- Co3Si in P63/mmc, +3% biaxial strain in the (10-10) plane: HISS atomic volume 10.2 A^3/atom
- In4AsPSb2 in I-4, #82: MACE-MPA-0+D3(BJ) (machine-learned potential) atomic volume 30.6 A^3/atom
- Nb2RuNi in P4/mmm, #123: LDA atomic volume 14.5 A^3/atom
- magnesium cyanamide in R-3m, #166: r2SCAN atomic volume 10.8 A^3/atom
- WPd2 in Immm, #71, +2% biaxial strain in the (001) plane: PBEsol atomic volume 15.0 A^3/atom
- ZrSiGe2O8 in Immm, at 5 GPa: r²SCAN+SOC atomic volume 9.7 A^3/atom
- YPt2Pd in Cmmm, #65: HSEsol atomic volume 16.6 A^3/atom
- ZrAgInSn in Pmmm, #47: OFR2 atomic volume 20.5 A^3/atom